An ultrathin sheet of Cd2AsBr (uniaxial strain of +2.4% in the sheet plane, transverse to the shortest primitive vector) was studied in PET-OMat-S (machine-learned potential), where its energy relative to the unstrained cell equals 2.134 meV/atom and its uniaxial stress, positive in tension equals 0.649 N/m.

Ti2NbTa2C5 (R3m) (-1.5% biaxial strain in the (0001) plane) was studied in PET-MAD-S 1.6 (machine-learned potential), where its energy relative to the unstrained cell equals 6.920 meV/atom and its mean in-plane stress, positive in tension equals -6.955 GPa.

rock-salt LiCl (Fm-3m) (+3% biaxial strain parallel to (111)) was studied in PBEsol, where its energy relative to the unstrained cell equals 6.065 meV/atom and its mean in-plane stress, positive in tension equals 2.049 GPa.

ordered Ta0.25Nb0.75As0.5P0.5 (Cm) (uniaxial [010] strain of -2.4%, laterally clamped) was studied in PET-OMat-S (machine-learned potential), where its energy relative to the unstrained cell equals 9.315 meV/atom and its uniaxial stress, positive in tension equals -7.565 GPa.

Within PET-OMat-S (machine-learned potential), Co4Hf4Ge7 (I4/mmm) (-0.5% biaxial strain parallel to (001)) is found to have an energy relative to the unstrained cell of 0.823 meV/atom and a mean in-plane stress, positive in tension of -1.760 GPa.

Within SevenNet-l3i5 (machine-learned potential), Ir2Ni6GeSi7 (Pm) (-1% biaxial strain in the (001) plane) is found to have an energy relative to the unstrained cell of 1.570 meV/atom and a mean in-plane stress, positive in tension of -1.973 GPa.

Nb3ZrO8 (I-42m) (+0.75% biaxial strain parallel to (110)) was studied in MACE-MPA-0 (machine-learned potential) (remark: doubtful: the cells may differ in a second way, such as a distortion that only some of them made, so their differences needn't come from the stated change), where its energy relative to the unstrained cell equals -3.644 meV/atom and its mean in-plane stress, positive in tension equals -2.636 GPa.

MgZn5O6 (Cm) (-2.4% [100] uniaxial strain) was studied in MACE-MPA-0+D3(BJ) (machine-learned potential), where its energy relative to the unstrained cell equals 2.439 meV/atom and its uniaxial stress, positive in tension equals -2.607 GPa.

YGe2NbO8 (I-4) (+1% [100] uniaxial strain) was studied in PBEsol, where its energy relative to the unstrained cell equals 0.790 meV/atom and its uniaxial stress, positive in tension equals 2.642 GPa.

Within r²SCAN, AgCuSe (Cmcm) (+5.4% shear deformation between [001] and [100]) is found to have an energy relative to the unstrained cell of 1.877 meV/atom and a shear stress of 0.560 GPa.

Within PBEsol, ordered Ge0.25Si0.75 (R3m) (+2.4% biaxial strain parallel to (0001)) (remark: doubtful) is found to have an energy relative to the unstrained cell of 14.55 meV/atom.

Within MACE-MPA-0 (machine-learned potential), ordered Ta0.5Nb0.5MoNi6 (Pmm2) (-1.5% biaxial strain parallel to (001)) is found to have an energy relative to the unstrained cell of 6.607 meV/atom and a mean in-plane stress, positive in tension of -5.912 GPa.